Simulation summary

## diamond cubic Si [Fd-3m], Au on Si's site next to interstitial F, charge -1, spin 1/2, about Cs symmetry, nucleus: F with 1 Si at 1.63 Å, part of the defect, 2.67 Å from the atom with the most spin
DFT-HSE06 results
remark: sensitive to the k-mesh; rough, as it's sensitive to the k-mesh; in a test radical the isotropic part was over 25% off the all-electron value
principal fluorine-19 hyperfine coupling closest to zero: 55.4 MHz
¹⁹F hyperfine A-tensor eigenvalue with the second-largest absolute value: 55.5 MHz
principal fluorine-19 hyperfine coupling of greatest magnitude: 81.6 MHz
core-polarization contribution to the isotropic ¹⁹F hyperfine constant: -4.03 MHz

## alpha-quartz SiO2 [P3221, no. 154], F_O-F_O complex, charge -1, spin 1/2, about C1 symmetry, nucleus: F with 1 Si at 1.58 Å, part of the defect, 3.09 Å from the atom with the most spin
DFT-HSE06 results
remark: this charge is never the stable one; in a test radical the isotropic part was over 25% off the all-electron value
principal fluorine-19 hyperfine coupling closest to zero: -0.93 MHz
¹⁹F hyperfine A-tensor eigenvalue with the second-largest absolute value: 1.59 MHz
principal fluorine-19 hyperfine coupling of greatest magnitude: -1.79 MHz
core-polarization contribution to the isotropic ¹⁹F hyperfine constant: -0.04 MHz

## corundum (Al2O3), F_O-V_Al complex, charge 0, spin 1, about C1 symmetry, nucleus: F with 3 Al at 1.85 to 2.06 Å, part of the defect, 3.1 Å from the atom with the most spin
DFT-HSE06 results
remark: in a test radical the isotropic part was over 25% off the all-electron value
principal fluorine-19 hyperfine coupling closest to zero: -2.28 MHz
¹⁹F hyperfine A-tensor eigenvalue with the second-largest absolute value: -4.21 MHz
principal fluorine-19 hyperfine coupling of greatest magnitude: 5.99 MHz
core-polarization contribution to the isotropic ¹⁹F hyperfine constant: -1.33 MHz

## zircon-type HfSiO4, F_O defect, charge 0, spin 1/2, about Cs symmetry, nucleus: F with 2 Hf at 2.09 to 2.24 Å and 1 O at 2.39 Å, part of the defect, 2.56 Å from the atom with the most spin
DFT-HSE06 results
remark: this charge is never the stable one; in a test radical the isotropic part was over 25% off the all-electron value
principal fluorine-19 hyperfine coupling closest to zero: 1.93 MHz
¹⁹F hyperfine A-tensor eigenvalue with the second-largest absolute value: -2.66 MHz
principal fluorine-19 hyperfine coupling of greatest magnitude: -3.02 MHz
core-polarization contribution to the isotropic ¹⁹F hyperfine constant: -0.10 MHz

## monoclinic HfO2 [P21/c], F on O's site next to N on O's site, charge +1, spin 1/2, on the O site with 3 Hf at a mean 2.08 Å and the O site with 3 Hf at a mean 2.08 Å, about C1 symmetry, nucleus: F with 3 Hf at 2.17 to 2.28 Å and 1 O at 2.48 Å, part of the defect, 2.76 Å from the atom with the most spin
DFT-HSE06 results
remark: this charge is never the stable one; in a test radical the isotropic part was over 25% off the all-electron value
principal fluorine-19 hyperfine coupling closest to zero: 8.69 MHz
¹⁹F hyperfine A-tensor eigenvalue with the second-largest absolute value: 9.72 MHz
principal fluorine-19 hyperfine coupling of greatest magnitude: 46.0 MHz
core-polarization contribution to the isotropic ¹⁹F hyperfine constant: -6.64 MHz

## wurtzite GaN [P63mc, no. 186], F_i-F_i complex, charge -1, spin 1/2, about Cs symmetry, nucleus: F with 1 Ga at 1.92 Å, part of the defect, 2.28 Å from the atom with the most spin, mean of 2 alike
DFT-HSE06 results
remark: in a test radical the isotropic part was over 25% off the all-electron value
principal fluorine-19 hyperfine coupling closest to zero: 73.7 MHz
¹⁹F hyperfine A-tensor eigenvalue with the second-largest absolute value: 74.1 MHz
principal fluorine-19 hyperfine coupling of greatest magnitude: 284 MHz
core-polarization contribution to the isotropic ¹⁹F hyperfine constant: -44.6 MHz

## beta-Ga2O3, F_O-N_O complex, charge +1, spin 1/2, on the O site with 3 Ga at a mean 1.91 Å and the O site with 3 Ga at a mean 1.87 Å, about C1 symmetry, nucleus: F with 2 Ga at 1.92 to 2.17 Å, part of the defect, 2.89 Å from the atom with the most spin
DFT-HSE06 results
remark: in a test radical the isotropic part was over 25% off the all-electron value
principal fluorine-19 hyperfine coupling closest to zero: 8.99 MHz
¹⁹F hyperfine A-tensor eigenvalue with the second-largest absolute value: -9.56 MHz
principal fluorine-19 hyperfine coupling of greatest magnitude: -9.93 MHz
core-polarization contribution to the isotropic ¹⁹F hyperfine constant: -2.23 MHz

## wurtzite ZnO [P63mc, no. 186], F_O-V_Zn complex, charge +1, spin 1, about Cs symmetry, nucleus: F with 3 Zn at 2.05 to 2.06 Å, part of the defect, 3.61 Å from the atom with the most spin
DFT-HSE06 results
remark: in a test radical the isotropic part was over 25% off the all-electron value
principal fluorine-19 hyperfine coupling closest to zero: -1.56 MHz
¹⁹F hyperfine A-tensor eigenvalue with the second-largest absolute value: 2.27 MHz
principal fluorine-19 hyperfine coupling of greatest magnitude: -3.09 MHz
core-polarization contribution to the isotropic ¹⁹F hyperfine constant: -0.68 MHz